Simulation summary

At the ωB97M-V//r2SCAN+rVV10 level, MoOCl4 adsorbed on a full inhibitor layer of ethanol (bound by EtOH + OH* → C2H5O* + H2O; 3.4 per nm²), less one molecule per cell, on amorphous SiO₂ surface with an OH density of 4.1 nm⁻² (1.45 nm² periodic slab model) (remark: not checked against measurements; one patch of a glass that a learned potential made; the slab has a lower form) shows a ΔE_ads for the molecularly adsorbed state (negative = stable) of -1.05 eV.

According to ωB97M-V//r2SCAN+rVV10, H2O adsorbed on a full inhibitor layer of bis(dimethylamino)dimethylsilane (bound by SiMe2(NMe2)2 + H* → SiC4H12N* + C2H7N; 2.0 per nm²) on (0001) surface of β-Si₃N₄ with 6.0 OH and 6.0 NH groups per square nanometre (1.50 nm² periodic slab model) (remark: r2SCAN+rVV10 missed its lab check on layers' densities and losses; the slab has a lower form) has a ΔE_ads for the molecularly adsorbed state (negative = stable) of -0.31 eV.

According to r2SCAN+rVV10, dichlorobis(cyclopentadienyl)hafnium adsorbed on a full inhibitor layer of butanethiol (bound by BuSH → C4H9S* + ½ H2; 5.7 per nm²), less one molecule per cell, on clean (0001) surface of ruthenium (1.57 nm² periodic slab model) (remark: not checked against measurements) has a ΔE_ads for the molecularly adsorbed state (negative = stable) of -0.61 eV.

At the optB88-vdW//r2SCAN+rVV10 level, bis(cyclopentadienyl)dihydridomolybdenum adsorbed on a full inhibitor layer of acetic acid (bound by AcOH → C2H3O2* + ½ H2; 7.4 per nm²) on clean (110) surface of tungsten (1.48 nm² periodic slab model) (remark: not checked against measurements) shows a ΔE_ads for the molecularly adsorbed state (negative = stable) of -0.61 eV.